Simulation summary

With r2SCAN on HSE06 geometries, we obtain for aluminum-site palladium (Pd_{Al}) in AlN (aluminum nitride) (charge 0, spin 3/2, about C3v symmetry, nucleus: Al with 4 N at 1.86 to 1.90 Å, 3.14 Å from the atom with the most spin, mean of 6 alike) an e²qQ/h of ²⁷Al of -2.16 MHz and a Voronoi spin population of the atom of 0.009 electrons.

Calculations on aluminum-site molybdenum (Mo_{Al}) in alpha-alumina [R-3c] (charge +1, spin 1, about C1 symmetry, nucleus: Al with 6 O at 1.83 to 1.99 Å, 3.54 Å from the atom with the most spin, mean of 2 alike) with hybrid DFT (HSE06) yield an e²qQ/h of ²⁷Al of 2.80 MHz, a quadrupolar asymmetry parameter ηQ of 0.85, a Voronoi spin population of the atom of 0.004 electrons, a s-orbital spin population in the atom's PAW sphere of 0.001 electrons, a p contribution to the site's PAW-sphere spin magnetisation of 0.002 electrons and an integrated d spin density inside the atomic PAW sphere of 0.001 electrons.